DFT results

Within ωB97M-V//ωB97X-D3(BJ), the gas-phase dissociative electron attachment e⁻ + InO2 → InO⁻ + O (remark: not checked against measurements) is found to have a thermochemical threshold energy at 0 K of 0.14 eV.
dissociative electron attachment to gas-phase HfCl2(NH2) forming NH2⁻ and HfCl2 was studied in CCSD(T)//ωB97X-D3(BJ) (remark: not checked against measurements; spin-contaminated), where its thermochemical threshold energy at 0 K equals 3.76 eV.
Within r2SCAN-D4//ωB97X-D3(BJ), the gas-phase dissociative electron attachment e⁻ + AlMe2(SiH3) → AlMe(SiH3) + CH3⁻ (remark: not checked against measurements) is found to have a thermochemical threshold energy at 0 K of 3.30 eV.
Within PBE0-D3(BJ)//ωB97X-D3(BJ), the electron-attachment-induced fragmentation of vapor-phase W(O)H2 into WH2⁻ and neutral O (remark: not checked against measurements) is found to have a thermochemical threshold energy at 0 K of 6.62 eV.
Within B2GP-PLYP-D3(BJ)//ωB97X-D3(BJ), the electron-induced fragmentation of gas-phase CrI into I⁺, a neutral chromium atom and 2 outgoing electrons (remark: not checked against measurements; includes a large, rough spin-orbit shift) is found to have a thermochemical threshold energy at 0 K of 12.99 eV.
Within B2GP-PLYP-D3(BJ)//ωB97X-D3(BJ), the gas-phase dissociative ionization e⁻ + Hf(OMe)3(SMe) → Hf(OMe)3⁺ + SMe + 2 e⁻ (remark: not checked against measurements) is found to have a thermochemical threshold energy at 0 K of 9.83 eV.
the dissociative (e,2e) ionization of gas-phase RuI2(CO)3 to CO⁺ and neutral RuI2(CO)2 was studied in r2SCAN-D4//ωB97X-D3(BJ) (remark: not checked against measurements), where its thermochemical threshold energy at 0 K equals 15.10 eV.
Within CCSD(T)//ωB97X-D3(BJ), the gas-phase dissociative ionization e⁻ + ZnMe(NCO) → Zn(NCO)⁺ + CH3 + 2 e⁻ (remark: not checked against measurements) is found to have a thermochemical threshold energy at 0 K of 12.28 eV.
Within B2GP-PLYP-D3(BJ)//ωB97X-D3(BJ), the gas-phase dissociative electron attachment e⁻ + CoMe(CO) → Co(CO) + CH3⁻ (remark: not checked against measurements) is found to have a thermochemical threshold energy at 0 K of 3.06 eV.
Within r2SCAN-D4//ωB97X-D3(BJ), H⁻ formation from gaseous SiH(NiPr2) by electron-induced ion-pair dissociation, leaving Si(NiPr2)⁺ (remark: not checked against measurements) is found to have a thermochemical threshold energy at 0 K of 8.34 eV.
Within r2SCAN-D4//ωB97X-D3(BJ), the gas-phase dissociative ionization e⁻ + EtCOMe → CH3CHC(O)CH3⁺ (rearranged) + H + 2 e⁻ (parent molecule: 2-butanone) is found to have a thermochemical threshold energy at 0 K of 10.66 eV.
Within ωB97M-V//ωB97X-D3(BJ), the gas-phase dissociative electron attachment e⁻ + GeMeCl → GeMe + Cl⁻ (remark: not checked against measurements) is found to have a thermochemical threshold energy at 0 K of 0.59 eV.